According to SevenNet-0 (machine-learned potential), KTlTiF6 (space group P3m1) has an isotropic shear modulus μ (Hill approximation) of 8.07 GPa, a Hill-averaged Young's modulus of 21.80 GPa, a Γ-point frequency of the computational cell's topmost phonon branch of 564.7 cm⁻¹, a K2TiF6–Tl2TiF6 mixing energy (P-3m1 endmembers as reference) of 1.968 meV atom⁻¹, a Poisson's ratio from the Hill-averaged bulk and shear moduli of 0.351 and an aggregate compressional wave velocity VP of 2.801 km s⁻¹.
According to HSE06@PBE, the (11-20) surface of Li2NbBiO6 (space group R-3) (5.2 Å film) has a theoretical band-gap energy of 2.70 eV.
According to LAK, selenium replacing phosphorus in In2TeP (space group R-3m, #166) (1 out of 7) has an electronic DOS in a window of about ±0.4 eV centered on the Fermi energy of 0.223 states/eV per atom.
According to r2SCAN, niobium replacing vanadium in a sheet of VSe2 (vanadium(IV) selenide) (with 25% niobium and +1.5% equibiaxial strain in the sheet plane) (remark: not the ground state) has an electronic DOS in a window of about ±0.4 eV centered on the Fermi energy of 0.439 states/eV per atom and a spin polarisation of the electronic states near the Fermi level of 33.69 %.
At the r2SCAN+D3(BJ)-ATM level, TaSnS4 (space group P2/m, #10) shows an electronic DOS in a window of about ±0.2 eV centered on the Fermi energy of 0.398 states/eV per atom.
At the PBE level, a (100)-oriented surface of MoIrCuAl6 (space group I4mm, #107) (6.0 Å slab) (remark: doubtful: it includes the strain energy of another functional's geometry) shows a surface energy per unit area of 1.36 J m-2.
According to r2SCAN, a (010)-oriented surface of PtPdGe2 (space group Pmc2_1, #26) (18.5 Å slab) (remark: doubtful: it includes the strain energy of another functional's geometry) has a surface energy per unit area of 1.75 J m-2.
According to PBEsol, a neutral Sn vacancy in Sn3GeO8 (space group R-3) (24-atom cell) has a net magnetic moment of the simulation cell (spin only) of 3.999 μ_B and a largest local magnetic moment (spin contribution) of 0.493 μ_B.
At the optB88-vdW level, a (110)-oriented surface of alpha-lanthanum carbide (13.8 Å slab) shows an electronic DOS in a window of about ±0.2 eV centered on the Fermi energy of 0.313 states/eV per atom.
According to SevenNet-0 (machine-learned potential), HfTaTiRuO8 (space group P-1, #2) has a ΔEf of -2.62 eV/atom.
At the PBE+D3(BJ) level, a sheet of Sb2Te3 (space group R-3m) (1 layer) shows a cleaving energy of 0.49 J m-2.
At the PW91 level, a (010)-oriented surface of Au3Ag (space group C2/m, #12) (8.6 Å slab) shows an electronic DOS in a window of about ±0.2 eV centered on the Fermi energy of 0.253 states/eV per atom.